DFT results

Calculations on CdMg2Ge4O7 [R3m] with r2SCAN yield a N(E) within ~0.4 eV of EF of 0.218 states/eV per atom. With HSE06, we obtain for In2YRbBr6 [R3] (-1.6% (10-10) biaxial strain) an average volume per atom of 40.6 Å3/atom. Calculations on Nb10Si7 [P-31m] with HSE06 yield an elastic constant C33 of 386.4 GPa, an elastic constant C44 of 96.28 GPa, a ν_VRH of 0.260, an isotropic aggregate VP of 7.229 km s⁻¹, a shear sound speed (polycrystalline) of 4.115 km s⁻¹ and a ΘD (elastic) of 542.9 K. With PBEsol, we obtain for ZrCrN2 [C2/m] (120° magnetic spiral) a magnetic moment of 0.00 μB per atom. Calculations on In2PdRh [Pm-3m] with MACE-MPA-0 (machine-learned potential) yield a G_VRH of 27.93 GPa, a Young's modulus E in the Hill approximation of 77.90 GPa, a highest zone-center phonon frequency of the computed cell of 172.8 cm-1, an energy relative to the Fm-3m ordering of -10.54 meV atom⁻¹ and a ν_VRH of 0.395. With r²SCAN+D4, we obtain for Kr (krypton) [R-3m] (external pressure of 8 GPa) an average volume per atom of 28.6 Å3/atom. With r2SCAN, we obtain for SnIn2GeP4 [Fmm2] (-3% biaxial strain in the (001) plane) an average volume per atom of 23.6 Å3/atom. With HSE12+SOC, we obtain for Zr3Ta5N6 [C2/m] a theoretical band-gap energy of 0.00 eV. Calculations on AlLiAuSc [F-43m] with HSE06 yield an average volume per atom of 16.4 Å3/atom. With SOGGA11, we obtain for Co3Sc4 [R-3m] an average volume per atom of 18.2 Å3/atom. Calculations on Mg2AsN3 [Cmc21] with AM05 (remark: doubtful: it includes the strain energy of another functional's geometry) yield a ΔEf of -0.55 eV atom⁻¹. Calculations on TlSe-type In0.5Ga0.5Se [I4/mcm] with PET-OMAD-S (machine-learned potential) yield an average volume per atom of 24.6 Å3/atom. With PET-OMAD-S (machine-learned potential), we obtain for CdIn4S3 [P2/c] (remark: without LO-TO splitting) a highest phonon wavenumber at q = 0 (without LO–TO splitting) of 200 cm-1. With SevenNet-0 (machine-learned potential), we obtain for Sc3Au2Ga4 [C2/m] a G_VRH of 21.37 GPa, a Young's modulus E in the Hill approximation of 59.32 GPa, a ν_VRH of 0.388, an isotropic aggregate VP of 3.795 km s⁻¹, a shear sound speed (polycrystalline) of 1.624 km s⁻¹ and a ΘD (elastic) of 207.0 K. With PBEsol, we obtain for LiLa2CuO2S2 [P-4m2] a ΔEf of -2.35 eV atom⁻¹. Calculations on MoNb2O8 [C2/m] with PBEsol yield an average volume per atom of 13.7 Å3/atom.